Computed values

Si(nPr)Cl3 adsorbed on amorphous SiO2 with 2.1 OSiMe3 and 2.1 OH per nm², molecularly adsorbed at 0.69 per nm²; r2SCAN+rVV10 (remark: distant slab atoms move, so it may depend on the cell's size; one small patch, and a learned potential made the glass; the surface is metastable, as it has a lower form); shortest nonbonded distance from adsorbate Cl to surface Si 3.65 Å